First-principles data

Within r2SCAN, an In atom (bonded to 4 O; to 5 O without the defect; 2.45 Å from the defect) at an O vacancy (charge 0; the missing O was bonded to 2 In and 1 Ga; nearest metals Ga at 1.6 Å, In at 1.8 Å, In at 2.4 Å, Ga at 3.4 Å and In at 3.6 Å) in amorphous InGaZnO4 of low density (4.75 g/cm³) (remark: such values missed their lab check, which had only other elements; a learned potential made the glass) is found to have a quadrupole coupling constant C_Q of ¹¹⁵In of -205 MHz and an asymmetry parameter of the nuclear quadrupole interaction of 0.50.